AuPt4Sb3Sr2 in P-4m2, no. 115
functional: DFT (r2SCAN)
ε″ (interband, 3 eV): 8.2
ε″ (interband, 5 eV): 6.4

GeP3 in Pmm2, no. 25
functional: DFT (r2SCAN)
ε″ (interband, 3 eV): 23
ε″ (interband, 5 eV): 13